Calculated properties

H-covered Si0.5Ge0.5(001)-2×1, strained to the lattice of Si (−2.0%), reaction H* + H* → H2(g) (recombinative desorption) at the two atoms of one dimer (Si-H and Ge-H), 2.36 nm² cell by transition-state theory on HSE06-D3(BJ)//r2SCAN+rVV10 with a ωB97M-V cluster correction (remark: r2SCAN+rVV10 missed its lab check on barriers; a higher saddle may lie on the way; one random arrangement of the alloy; other bonds change too; the surface rearranged as it relaxed) => log10 of the rate constant of crossing the barrier in s⁻¹ (400 °C) -4.3, log10 of the rate constant of crossing the barrier in s⁻¹ (600 °C) -0.2, log10 of the rate constant of crossing the barrier in s⁻¹ (800 °C) 2.4, log10 of the rate constant of crossing the barrier in s⁻¹ (1000 °C) 4.2